## half-Heusler TiCoSb (F-43m), neutral F interstitial, 24-atom cell
r2SCAN meta-GGA results
largest shift of a host atom: 0.929 Å

## 2H-NbS$_2$ (P6$_3$/mmc), neutral interstitial boron atom ($\mathrm{B_{i}}$), supercell of 24 atoms
rev-vdW-DF2 results
largest shift of a host atom: 1.055 Å

## Zr$_3$Te$_2$S (R32), neutral interstitial zirconium ($\mathrm{Zr_{i}}$), supercell of 24 atoms
GGA-PBE results
largest shift of a host atom: 1.350 Å

## alpha-Li$_2$O, neutral interstitial oxygen ($\mathrm{O_{i}}$), supercell of 48 atoms
GGA-PBEsol results
largest shift of a host atom: 0.721 Å

## Al$_5$GaPAs$_5$ (Pm), neutral interstitial fluorine atom ($\mathrm{F_{i}}$), supercell of 24 atoms
GGA-PBE results
largest shift of a host atom: 0.325 Å

## CdAs$_2$O$_6$ (P$\bar{3}$1m), neutral interstitial oxygen ($\mathrm{O_{i}}$), supercell of 27 atoms
GGA-PBEsol results
largest shift of a host atom: 0.815 Å

## ZnTe (I-4m2), neutral Te interstitial, under +1.2% of biaxial strain in the (001) plane, 32-atom cell
GGA-PBE results
largest shift of a host atom: 1.390 Å

## Ti5Se4 (I4/m), neutral C interstitial, 27-atom cell
r2SCAN meta-GGA results
largest shift of a host atom: 0.853 Å

## AlGa$_5$N$_6$ (Cm), neutral interstitial copper atom ($\mathrm{Cu_{i}}$), supercell of 36 atoms
GGA-PBEsol results
largest shift of a host atom: 0.143 Å

## HfNiSi (I-4m2), neutral Ni interstitial, under -0.75% of biaxial strain in the (001) plane (on the ordered crystal's own axes), 24-atom cell
GGA-PBE results
largest shift of a host atom: 0.091 Å

## Si5C4Ge (Cm), neutral Ge interstitial, 30-atom cell
GGA-PBEsol results
largest shift of a host atom: 2.044 Å

## Ca2ZnN2 (I4/mmm), neutral Ca interstitial, 25-atom cell
GGA-PBEsol results
largest shift of a host atom: 1.048 Å